## YMgNi (Cmcm)
r2SCAN meta-GGA results
magnetic moment: 0.00 μ_B/atom

## Cr5Te4Se4 (C2/m)
r2SCAN meta-GGA results
magnetic moment: 1.10 μ_B/atom